Simulation summary

## hexagonal diamond Si (P63/mmc, hexagonal), biaxially strained by +4.5% in the (0001) plane, cell otherwise fixed
MACE-MPA-0 (machine-learned potential) results
strain energy E_s: 51.87 meV per atom
average in-plane stress (σ_xx + σ_yy)/2 (tensile > 0): 8.290 GPa

## ScYN2 (P4/mmm, tetragonal), [001]–[110] shear strain: +3.6%
DFT (PBE) results
strain energy E_s: 7.422 meV per atom
τ_shear: 4.981 GPa

## AlInScN3 (P3m1, trigonal), uniaxial ε_[1-100] = -4.5%, ε_⊥ = 0
DFT (LDA) results
strain energy E_s: 31.66 meV per atom
stress along the uniaxial loading direction (positive for tension): -22.19 GPa

## Hg2BrI (I4mm), +3% biaxial strain in the (110) plane
SevenNet-0 (machine-learned potential) results
strain energy E_s: 5.413 meV per atom
average in-plane stress (σ_xx + σ_yy)/2 (tensile > 0): 0.677 GPa

## MgGaInO4 (R3m, rhombohedral), uniaxial ε_[0001] = +1%, ε_⊥ = 0
DFT (PBEsol) results
strain energy E_s: 0.718 meV per atom
stress along the uniaxial loading direction (positive for tension): 2.343 GPa

## TiZrBa2O6 (Fm-3m, cubic), biaxially strained by +1.5% in the (001) plane, cell otherwise fixed
SCAN results
strain energy E_s: 7.396 meV per atom
average in-plane stress (σ_xx + σ_yy)/2 (tensile > 0): 5.827 GPa

## W2Si3C5 (I-4m2, tetragonal), under biaxial strain of -1% in the (001) plane
DFT (r2SCAN) results
strain energy E_s: 2.956 meV per atom
average in-plane stress (σ_xx + σ_yy)/2 (tensile > 0): -3.993 GPa

## 1:2 ordered perovskite Nb2MgBa3O9, uniaxial strain ∥ [0001]: -2.4%
SevenNet-l3i5 (machine-learned potential) results
strain energy E_s: 5.480 meV per atom
stress along the uniaxial loading direction (positive for tension): -5.178 GPa

## B20 RuSi, under biaxial strain of +0.75% in the (001) plane
DFT (PBEsol) results
strain energy E_s: 1.399 meV per atom
average in-plane stress (σ_xx + σ_yy)/2 (tensile > 0): 2.306 GPa

## AgYCs2F6 (Fm-3m, cubic), under biaxial strain of +3% in the (110) plane
DFT (PBE) results
strain energy E_s: 4.786 meV per atom
average in-plane stress (σ_xx + σ_yy)/2 (tensile > 0): 1.209 GPa

## ordered Si0.5Ge0.5 (Cm, monoclinic), under biaxial strain of -3% in the (010) plane
PET-MAD-S 1.6 (machine-learned potential) results
strain energy E_s: 19.98 meV per atom
average in-plane stress (σ_xx + σ_yy)/2 (tensile > 0): -5.247 GPa

## ordered OsGe0.25Si0.75 (R3, rhombohedral), under biaxial strain of +1.5% in the (11-20) plane
MACE-MPA-0 (machine-learned potential) results
strain energy E_s: 6.122 meV per atom
average in-plane stress (σ_xx + σ_yy)/2 (tensile > 0): 4.724 GPa

## α-Si3N4, under biaxial strain of -3.6% in the (0001) plane
GFN1-xTB (tight binding) results
strain energy E_s: 32.83 meV per atom
average in-plane stress (σ_xx + σ_yy)/2 (tensile > 0): -12.92 GPa

## Ge3Si3N8 (P-6), +1.6% biaxial strain in the (0001) plane
PET-OMat-S (machine-learned potential) results
strain energy E_s: 8.035 meV per atom
average in-plane stress (σ_xx + σ_yy)/2 (tensile > 0): 6.867 GPa

## SnCsI2Br (P4/mmm, tetragonal), under biaxial strain of +1.6% in the (001) plane
DFT (PBE) results
remark: doubtful
strain energy E_s: 2.821 meV per atom

## NaBaHfBiO6 (F-43m), -2.25% uniaxial strain along [110]
DFT (r2SCAN) results
strain energy E_s: 4.992 meV per atom
stress along the uniaxial loading direction (positive for tension): -4.976 GPa

## Zn2LiO3 (C2/c, monoclinic), uniaxial strain ∥ [010]: -1.6%
DFT (PBEsol) results
strain energy E_s: 0.701 meV per atom
stress along the uniaxial loading direction (positive for tension): -1.723 GPa

## InGa3N4 (Pm), +2% uniaxial strain along [010], other dimensions held
PET-OMAD-S (machine-learned potential) results
strain energy E_s: 4.244 meV per atom
stress along the uniaxial loading direction (positive for tension): 5.381 GPa

## SiO2 (P6422, hexagonal), uniaxial strain ∥ [1-100]: -0.75%
BKS (force field) results
strain energy E_s: 0.325 meV per atom
stress along the uniaxial loading direction (positive for tension): -0.993 GPa

## ordered InSe0.5S0.5, sheet, in-plane strain: -1.2%, biaxial
PET-MAD-S 1.6 (machine-learned potential) results
strain energy E_s: 2.468 meV per atom
average in-plane stress σ_2D (+ tensile, − compressive): -1.006 N/m

## B2 AlFe, under biaxial strain of +1% in the (001) plane
MEAM (force field) results
strain energy E_s: 0.831 meV per atom
average in-plane stress (σ_xx + σ_yy)/2 (tensile > 0): 1.091 GPa

## In2YN3 (C2/c, monoclinic), biaxially strained by -4.5% in the (001) plane, cell otherwise fixed
DFT (PBEsol) results
strain energy E_s: 78.33 meV per atom
average in-plane stress (σ_xx + σ_yy)/2 (tensile > 0): -23.18 GPa

## ZnGaInO4 (R3m, rhombohedral), uniaxial strain ∥ [0001]: -0.5%
DFT (PBEsol) results
strain energy E_s: 0.185 meV per atom
stress along the uniaxial loading direction (positive for tension): -0.877 GPa

## Bi2O2Se (I4/mmm, tetragonal), under biaxial strain of -0.8% in the (001) plane
MACE-MPA-0 (machine-learned potential) results
strain energy E_s: 1.412 meV per atom
average in-plane stress (σ_xx + σ_yy)/2 (tensile > 0): -1.488 GPa